Calculated properties

Calculations on Cu2 S2 Sr1 [I4/mmm, No. 139] with r2SCAN yield a minimum optical phonon frequency ω_min at the Γ point (imaginary modes negative) of 72.98 cm^-1.

With HSE06, we obtain for Cd2 Mg1 Se1 Te2 [C2, No. 5] a theoretical Eg (direct) of 1.319 eV.